First-principles data

Calculations on Sc₃S (scandium sulfide) (Cmcm, #63) (-3% [010] uniaxial strain) with r²SCAN yield a volume of 19.7 Å³/atom.
With r²SCAN, we obtain for intermetallic Ag₂AuSn₄ (C2/m, #12) a volume of 24.2 Å³/atom.
Calculations on intermetallic Zr₈OsRu (P1̄, #2) with GGA-PBEsol yield a volume of 20.0 Å³/atom.
With r²SCAN, we obtain for Y₂Co₆Al₃B (yttrium cobalt aluminum boride) (P6̄m2, #187) (-2% [0001] uniaxial strain) (remark: doubtful) a volume of 13.7 Å³/atom.